Simulation summary

HSE06 run on BaPb3 in R-3m, r2SCAN structure finished: Sharvin conductance per unit area through the (0001) plane = 0.482 ×10¹⁵ S/m², Sharvin conductance per unit area through the (10-10) plane = 0.266 ×10¹⁵ S/m², Sharvin conductance per unit area through the (11-20) plane = 0.262 ×10¹⁵ S/m², Sharvin conductance per unit area through the (10-11) plane = 0.274 ×10¹⁵ S/m²
PBEsol run on Zr2SnC MAX phase in P63/mmc, r2SCAN structure finished: Sharvin conductance per unit area through the (0001) plane = 0.357 ×10¹⁵ S/m², Sharvin conductance per unit area through the (10-10) plane = 0.537 ×10¹⁵ S/m², Sharvin conductance per unit area through the (11-20) plane = 0.540 ×10¹⁵ S/m², Sharvin conductance per unit area through the (10-11) plane = 0.539 ×10¹⁵ S/m²
PBEsol run on orthorhombic ruthenium diboride, DFT-r2SCAN optimised structure, a0 < c0 < b0 finished: Sharvin conductance per unit area through the (001) plane = 0.320 ×10¹⁵ S/m², Sharvin conductance per unit area through the (100) plane = 0.340 ×10¹⁵ S/m², Sharvin conductance per unit area through the (010) plane = 0.479 ×10¹⁵ S/m², Sharvin conductance per unit area through the (110) plane = 0.363 ×10¹⁵ S/m², Sharvin conductance per unit area through the (101) plane = 0.345 ×10¹⁵ S/m², Sharvin conductance per unit area through the (011) plane = 0.412 ×10¹⁵ S/m²
r2SCAN + SOC run on MgRh6As4 in P-6m2, r2SCAN structure finished: Sharvin conductance per unit area through the (0001) plane = 0.307 ×10¹⁵ S/m², Sharvin conductance per unit area through the (10-10) plane = 0.308 ×10¹⁵ S/m², Sharvin conductance per unit area through the (11-20) plane = 0.313 ×10¹⁵ S/m², Sharvin conductance per unit area through the (10-11) plane = 0.315 ×10¹⁵ S/m²
r2SCAN run on Sc₉Ni₅Ge₈ in Immm, r2SCAN-relaxed structure, a < b < c finished: Sharvin conductance per unit area through the (111) plane = 0.392 ×10¹⁵ S/m²
HSE06 run on V₂IrB₂ in Pnnm, relaxed using the r2SCAN functional, c the shortest axis and b the longest finished: Sharvin conductance per unit area through the (001) plane = 0.621 ×10¹⁵ S/m², Sharvin conductance per unit area through the (100) plane = 0.441 ×10¹⁵ S/m², Sharvin conductance per unit area through the (010) plane = 0.504 ×10¹⁵ S/m², Sharvin conductance per unit area through the (110) plane = 0.457 ×10¹⁵ S/m², Sharvin conductance per unit area through the (101) plane = 0.594 ×10¹⁵ S/m², Sharvin conductance per unit area through the (011) plane = 0.617 ×10¹⁵ S/m²
HSE06 run on PdBi in P6₃/mmc, r2SCAN-relaxed structure finished: Sharvin conductance per unit area through the (0001) plane = 0.693 ×10¹⁵ S/m², Sharvin conductance per unit area through the (10-10) plane = 0.742 ×10¹⁵ S/m², Sharvin conductance per unit area through the (11-20) plane = 0.771 ×10¹⁵ S/m², Sharvin conductance per unit area through the (10-11) plane = 0.723 ×10¹⁵ S/m²
LAK run on L12 TiPt₃ in Pm-3m, r2SCAN-relaxed structure finished: Sharvin conductance per unit area through the (001) plane = 0.188 ×10¹⁵ S/m², Sharvin conductance per unit area through the (110) plane = 0.202 ×10¹⁵ S/m², Sharvin conductance per unit area through the (111) plane = 0.205 ×10¹⁵ S/m²
HSE06 run on YRu₄Sn₆ in I-42m, r2SCAN-relaxed structure finished: Sharvin conductance per unit area through the (001) plane = 0.185 ×10¹⁵ S/m², Sharvin conductance per unit area through the (100) plane = 0.181 ×10¹⁵ S/m², Sharvin conductance per unit area through the (110) plane = 0.175 ×10¹⁵ S/m², Sharvin conductance per unit area through the (101) plane = 0.185 ×10¹⁵ S/m², Sharvin conductance per unit area through the (111) plane = 0.183 ×10¹⁵ S/m²
r2SCAN + SOC run on ditantalum nitride (Ta₂N) in P-3m1 (remark: not checked against measurements) finished: Sharvin conductance per unit area through the (0001) plane = 0.856 ×10¹⁵ S/m², Sharvin conductance per unit area through the (10-10) plane = 0.651 ×10¹⁵ S/m², Sharvin conductance per unit area through the (11-20) plane = 0.654 ×10¹⁵ S/m², Sharvin conductance per unit area through the (10-11) plane = 0.699 ×10¹⁵ S/m², average Sharvin conductance per unit area over all plane orientations = 0.716 ×10¹⁵ S/m²
r2SCAN run on C15 YRh₂, r2SCAN-relaxed structure finished: Sharvin conductance per unit area through the (001) plane = 0.463 ×10¹⁵ S/m², Sharvin conductance per unit area through the (110) plane = 0.457 ×10¹⁵ S/m², Sharvin conductance per unit area through the (111) plane = 0.447 ×10¹⁵ S/m²
r2SCAN + SOC run on LuB₂C₂ in P4/mbm, r2SCAN-relaxed structure finished: Sharvin conductance per unit area through the (001) plane = 0.533 ×10¹⁵ S/m², Sharvin conductance per unit area through the (100) plane = 0.484 ×10¹⁵ S/m², Sharvin conductance per unit area through the (110) plane = 0.490 ×10¹⁵ S/m², Sharvin conductance per unit area through the (101) plane = 0.492 ×10¹⁵ S/m², Sharvin conductance per unit area through the (111) plane = 0.490 ×10¹⁵ S/m²